tetragonal Sr2HfRuO6 (I4/m) / HSE / calculated band gap 0.77 eV
tetragonal Yb2Cu2In (P4/mbm) / r²SCAN / width of hyperbolic range 0.00 eV / mean interband ε2 from 800 to 2500 nm 50
triclinic Ag3CuS2 (P1) / r²SCAN / elastic constant (C24) 4.2 GPa / elastic constant (C25) 2.6 GPa / elastic constant (C26) -8.7 GPa / elastic constant (C34) 2.9 GPa / elastic constant (C35) 8.9 GPa / elastic constant (C36) -5.4 GPa
monoclinic Sr3CoRuO6 (C2/c) / r2SCAN+U / mean Bader basin volume (Sr) 16.0 Å³ / mean Bader basin volume (Co) 11.2 Å³ / mean Bader basin volume (Ru) 10.3 Å³ / mean Bader basin volume (O) 13.3 Å³
tetragonal La2FePtN (P4/mmm) / r²SCAN / mean interband ε2 from 800 to 2500 nm 22
tetragonal Zr2MnAu (P4/mmm) / r²SCAN / interband ε2 (3 eV) 11 / interband ε2 (5 eV) 7.9
Cs2GeVF6 (Fm-3m) / r2SCAN+U / electron density of states mass 1.9 m_e / effective density of conduction states at 300 K 6.8e+19 per cm³ / distance to the next conduction band of its spin 0.27 eV / distance to the conduction bottom of the other spin 0.23 eV / hole mass 29 m_e / hole density of states mass 27 m_e
orthorhombic CaMg14CoO16 (Pmmm) / r2SCAN+U / largest spin moment within a sphere 2.55 μB
tetragonal BaCuAs (I4_1md) / r2SCAN+rVV10 / mean electron effective mass 0.13 electron masses
tetragonal ScRuRh2B (P4/mmm), 99Ru Mössbauer spectroscopy / r²SCAN / isomer shift against Ru metal (Ru) -0.29 mm/s / quadrupole coupling (Ru) -0.75 mm/s / field gradient Vzz (Ru) -9.67 ×10²¹ V/m² / field gradient's asymmetry (Ru) 0.00
monoclinic HgCd2Te3 (Cc) / r2SCAN+rVV10 / electrons per atom (filled shells, Hg 5d) 10 / band centre from the valence band top (filled shells, Hg 5d) -6.73 eV / electrons per atom (filled shells, Cd 4d) 10 / band centre from the valence band top (filled shells, Cd 4d) -8.45 eV / electrons per atom (filled shells, Te 5s) 1.9 / band centre from the valence band top (filled shells, Te 5s) -11.00 eV
cubic NbMo (Pm-3m) / r²SCAN / reflectance (450 nm) 57 % / reflectance (550 nm) 53 % / reflectance (633 nm) 57 % / reflectance (650 nm) 58 %